With r2SCAN ΔSCF, we obtain for an In atom (with a share of the trapped electrons; neighbours O at 2.21, 2.26, 2.27 and 2.44 Å; nearest metal Zn at 2.73 Å; 2.05 Å from the defect) at an O vacancy (charge 0; the missing O was bonded to 2 In and 1 Zn; nearest metals Zn at 1.7 Å, In at 2.1 Å, In at 2.5 Å, Zn at 2.7 Å and In at 3.0 Å) in amorphous indium zinc oxide with an atomic In:Zn ratio of 5:1 (remark: not checked against measurements; a learned potential made the glass; it may ionize in a larger cell) an In 3d core-level shift (CLS) from the mean In binding energy in the pristine film of -0.45 eV.
With LAK ΔSCF on r2SCAN geometries, we obtain for an In atom (with a share of the trapped electrons; neighbours O at 2.13, 2.19, 2.20, 2.27 and 2.37 Å; nearest metal In at 2.87 Å; 1.84 Å from the defect) at an O vacancy with one H 2.6 Å away (charge -1; as H on metal; the missing O was bonded to 3 In; the metals nearest to the vacant site are In at 1.7 Å, In at 1.8 Å, In at 2.3 Å, In at 3.1 Å and Ga at 3.4 Å) in amorphous In-Ga-Zn oxide (In:Ga:Zn = 2:1:1) (remark: not checked against measurements; a learned potential made the glass; it may ionize in a larger cell; metals trap two of the electrons, and in HSE06 such forms are almost never as stable as charge +1; without the cell's charged background, about 0.2 eV higher per unit of positive charge) an In 3d core-level shift (CLS) from the mean In binding energy in the pristine film of -0.70 eV.
With HSE06 ΔSCF on r2SCAN geometries, we obtain for an In atom (neighbours O at 2.09, 2.17, 2.17, 2.20 and 2.22 Å; nearest metal Zn at 2.93 Å) in amorphous indium zinc oxide with an atomic In:Zn ratio of 1:2 (melt-quench model no. 7, without defects) (remark: not checked against measurements; a learned potential made the glass) an In 3d core-level shift (CLS) from the mean In binding energy in the pristine film of 0.40 eV.
With r2SCAN ΔSCF on HSE06 geometries, we obtain for an In atom (bonded to 5 O at 2.06 to 2.34 Å; 5.3 Å from the defect's centre; 7.0 Å into the amorphous In3GaZn2O8 from the other interface) at an O vacancy with added N (charge +4; spin moment 1 μB; 6.9 Å into the amorphous In3GaZn2O8 from the interface) in a stack of amorphous Al2O3 on amorphous In3GaZn2O8 (remark: atoms' shifts narrowly missed their lab check; one small model of the interface; the mean of any spin-split line; includes a wider rearrangement of the stack; an unsure alignment; atoms move off their sites) an E$_{B}$(In 3d, with defect) − E$_{B}$(In 3d, same atom without defect) of 0.91 eV.
With HSE06 ΔSCF on r2SCAN geometries, we obtain for a random atom in amorphous In-Ga-Zn-O (In:Ga:Zn = 5:1:3) (no defects) (remark: not checked against measurements; a learned potential made the glass) a maximum ΔE$_{B}$(In 3d) over 12 sites, referenced to the mean for In in the defect-free film of 0.43 eV, a site-to-site variation (1σ) in the In 3d core-level shift across 12 sites of 0.22 eV, an In 3d XPS binding-energy shift from the element's average in the defect-free film (mean over the 7 sites 5-fold coordinated by O) of -0.02 eV, an In 3d XPS binding-energy shift from the element's average in the defect-free film (mean over the 5 sites 6-fold coordinated by O) of -0.10 eV, an O 1s ⟨ΔE$_{b}$⟩ over 48 sites (zero at the mean O binding energy of the film without defects) of -0.04 eV and a lowest of 48 site-resolved oxygen 1s binding-energy shifts, with the oxygen mean in the defect-free film taken as zero of -0.92 eV.
With LAK ΔSCF on r2SCAN geometries, we obtain for an In atom (neighbours O at 2.05, 2.10, 2.15, 2.17, 2.18 and 2.47 Å; nearest metal Ga at 3.20 Å; 3.32 Å from the defect) at interstitial H (charge +1; as a hydroxyl; nearest metals Ga at 2.4 Å, In at 2.6 Å, Ga at 2.7 Å, Ga at 2.7 Å and In at 3.2 Å) in amorphous In-Ga-Zn oxide (In:Ga:Zn = 3:2:1) (remark: not checked against measurements; a learned potential made the glass; without the cell's charged background, about 0.2 eV higher per unit of positive charge) an In 3d core-level shift (CLS) from the mean In binding energy in the pristine film of -0.27 eV.
Calculations on an In atom (with a share of the trapped electrons; neighbours O at 2.10, 2.10 and 2.19 Å; nearest metal Ga at 2.67 Å; 1.67 Å from the defect) at an O vacancy (charge 0; the missing O was bonded to 1 In and 2 Ga; nearest metals In at 1.7 Å, Ga at 1.8 Å, Ga at 2.8 Å, Ga at 3.1 Å and In at 3.3 Å) in amorphous indium gallium oxide with an atomic In:Ga ratio of 1:2 with LAK ΔSCF on r2SCAN geometries (remark: not checked against measurements; a learned potential made the glass; includes a lasting rearrangement of the glass) yield an In 3d core-level shift (CLS) from the mean In binding energy in the pristine film of 0.00 eV.
With r2SCAN ΔSCF, we obtain for a substitutional C impurity at the P site neighboring a P vacancy (C$_{P}$–V$_{P}$) in zinc-blende indium phosphide [F$\bar{4}$3m, No. 216] (charge +2, atom: In with 1 C at 2.17 Å, 2 P at 2.55 Å and 1 In at 3.38 Å, 2.2 Å from the defect) (remark: such values missed their lab check, which had only other elements; one k-point can split like atoms by about 0.3 eV) an In 3d core-level shift relative to the perfect crystal of 0.71 eV, an initial-state contribution to the In 3d core-level shift relative to the perfect crystal of 0.69 eV and a core-hole screening component of the indium 3d XPS chemical shift vs. the defect-free crystal of 0.02 eV.
With HSE06 ΔSCF on r2SCAN geometries, we obtain for In on Cd's site next to a vacancy of Cd in zinc-blende CdTe [F-43m] (charge -1, atom: In with 4 Te at 2.77 to 2.85 Å, part of the defect) (remark: such values missed their lab check, which had only other elements) an In 3d core-level shift with respect to In_Cd in the +1 charge state of -0.61 eV.
Calculations on an In atom (with a share of the trapped electrons; neighbours O at 2.08, 2.18 and 2.24 Å; nearest metal In at 2.97 Å; 1.56 Å from the defect) at an O vacancy (charge 0; the missing O was bonded to 3 In; nearest metals In at 1.6 Å, In at 2.2 Å, In at 2.6 Å, In at 2.8 Å and Ga at 3.0 Å) in amorphous indium gallium oxide with an atomic In:Ga ratio of 3:1 with LAK ΔSCF on r2SCAN geometries (remark: not checked against measurements; a learned potential made the glass) yield an In 3d core-level shift (CLS) from the mean In binding energy in the pristine film of -0.06 eV.
With LAK ΔSCF on r2SCAN geometries, we obtain for an In atom (with a share of the trapped electrons; neighbours O at 2.06, 2.11 and 2.18 Å; nearest metal Ga at 2.63 Å; 1.62 Å from the defect) at an O vacancy (charge 0; the missing O was bonded to 1 In, 1 Ga and 2 Zn; nearest metals In at 1.6 Å, Ga at 1.9 Å, Zn at 2.1 Å, Zn at 2.1 Å and Zn at 3.5 Å) in amorphous In-Ga-Zn-O (In:Ga:Zn = 1:3:6) (remark: not checked against measurements; a learned potential made the glass) an In 3d core-level shift (CLS) from the mean In binding energy in the pristine film of 0.15 eV.
With LAK ΔSCF on r2SCAN geometries, we obtain for an In atom (neighbours O at 2.07, 2.10, 2.12, 2.20, 2.21 and 2.44 Å; nearest metal Zn at 3.08 Å) in amorphous In-Zn oxide (In:Zn = 2:1) (defect-free, quenched sample 3) (remark: not checked against measurements; a learned potential made the glass) an In 3d core-level shift (CLS) from the mean In binding energy in the pristine film of -0.43 eV.
Calculations on an In atom (neighbours O at 2.08, 2.13 and 2.26 Å; H at 1.69 Å; nearest metal Ga at 3.37 Å; 1.69 Å from the defect) at an O vacancy with one H 2.7 Å away (charge -1; as H on metal; the missing O was bonded to 2 In and 1 Zn; the metals nearest to the vacant site are Zn at 1.7 Å, In at 1.7 Å, In at 2.3 Å, Zn at 3.2 Å and In at 3.3 Å) in amorphous InGaZnO4 of low density (5.53 g/cm³) with LAK ΔSCF on r2SCAN geometries (remark: not checked against measurements; a learned potential made the glass; metals trap two of the electrons, and in HSE06 such forms are almost never as stable as charge +1; without the cell's charged background, about 0.2 eV higher per unit of positive charge) yield an In 3d core-level shift (CLS) from the mean In binding energy in the pristine film of -0.05 eV.
With HSE06 ΔSCF on r2SCAN geometries, we obtain for an In atom (neighbours O at 2.06, 2.10 and 2.10 Å; H at 1.68 Å; nearest metal Ga at 3.39 Å; 1.68 Å from the defect) at interstitial H (charge -1; as H on metal; nearest metals In at 1.7 Å, Ga at 2.7 Å, In at 2.8 Å, Ga at 2.8 Å and Ga at 3.4 Å) in amorphous indium gallium oxide with an atomic In:Ga ratio of 1:1 (remark: not checked against measurements; a learned potential made the glass; usually not the lowest form at this charge; without the cell's charged background, about 0.2 eV higher per unit of positive charge) an In 3d core-level shift (CLS) from the mean In binding energy in the pristine film of 0.34 eV.
Calculations on an In atom (neighbours O at 2.10, 2.16, 2.16, 2.45 and 2.47 Å; H at 1.83 Å; nearest metal Zn at 3.03 Å; 1.83 Å from the defect) at an O vacancy holding two H (charge 0; as two H on metals; the missing O was bonded to 4 In; nearest metals In at 2.2 Å, In at 2.3 Å, In at 2.4 Å, In at 2.8 Å and Zn at 3.0 Å) in amorphous In-Ga-Zn oxide (In:Ga:Zn = 2:1:3) with r2SCAN ΔSCF (remark: not checked against measurements; a learned potential made the glass) yield an In 3d core-level shift (CLS) from the mean In binding energy in the pristine film of -0.11 eV.
With HSE06 ΔSCF on r2SCAN geometries, we obtain for an In atom (neighbours O at 2.09, 2.13, 2.13, 2.16, 2.41 and 2.62 Å; nearest metal In at 3.06 Å; 2.49 Å from the defect) at an O vacancy (charge +2; the missing O was bonded to 4 In; nearest metals In at 2.3 Å, In at 2.5 Å, In at 2.5 Å, In at 2.7 Å and In at 3.7 Å) in amorphous In$_{2}$O$_{3}$ (remark: not checked against measurements; a learned potential made the glass; without the cell's charged background, about 0.2 eV higher per unit of positive charge) an In 3d core-level shift (CLS) from the mean In binding energy in the pristine film of 0.40 eV.
Calculations on an In atom (with a share of the trapped electrons; neighbours O at 2.17, 2.23, 2.23 and 2.28 Å; nearest metal In at 3.07 Å; 5.59 Å from the defect) at interstitial H (charge -1; as a hydroxyl; nearest metals In at 2.6 Å, In at 2.6 Å, Ga at 2.8 Å, Ga at 2.9 Å and In at 2.9 Å) in amorphous indium gallium oxide with an atomic In:Ga ratio of 2:1 with LAK ΔSCF on r2SCAN geometries (remark: not checked against measurements; a learned potential made the glass; it may ionize in a larger cell; metals trap two of the electrons, and in HSE06 such forms are almost never as stable as charge +1; includes a lasting rearrangement of the glass; without the cell's charged background, about 0.2 eV higher per unit of positive charge) yield an In 3d core-level shift (CLS) from the mean In binding energy in the pristine film of -0.60 eV.